DFT results

With DFT-PBEsol, we obtain for a C11b MoSi2 bicrystal with Mn-for-Mo substitution at its (112)[1-10] symmetric tilt boundary (1.22 solute atoms per nm²) (remark: not checked against measurements) a segregation energy from the same sort of site in bulk MoSi2 (negative if bound) (most stable site) of -0.25 eV.